Simulation summary

1. zirconium silicate (space group Cmmm): revPBE (remark: doubtful: it includes the strain energy of another functional's geometry) formation enthalpy -2.64 eV/atom [measured: ZrSiO4 (phase not stated): formation enthalpy = -2022.1 kJ/mol (298 K)]
2. As2PbSi (space group P3m1): DFT (LDA) formation enthalpy 0.26 eV/atom
3. CoMnSb (space group I-4m2): MACE-MPA-0 (machine-learned potential) (remark: not the ground state) formation enthalpy -0.14 eV/atom
4. FeB-type titanium monosilicide: DFT-r2SCAN (remark: doubtful: it includes the strain energy of another functional's geometry) formation enthalpy -0.79 eV/atom [measured: formation enthalpy = -164.6 kJ/mol (298 K)]
5. CuCoPtNi (space group Pmmm): DFT-PBEsol formation enthalpy 0.02 eV/atom
6. C7Ge (space group P-43m): LAK formation enthalpy 0.77 eV/atom
7. BeHg2O5Zn2 (space group C2/m): MACE-MPA-0 (machine-learned potential) formation enthalpy -1.06 eV/atom
8. Nb2S3Se, two-dimensional (2D) nanosheet: DFT-r2SCAN formation enthalpy -1.14 eV/atom
9. L12 AgPt3 (space group Pm-3m): PBE+rVV10L formation enthalpy 0.03 eV/atom
10. Ge2MgO4Sn (space group I4mm): rev-vdW-DF2 formation enthalpy -1.61 eV/atom
11. CuIn3 (space group P63/mmc): PET-OMat-S (machine-learned potential) formation enthalpy 0.14 eV/atom
12. NbP2V (space group Imm2): MACE-MPA-0 (machine-learned potential) formation enthalpy -0.88 eV/atom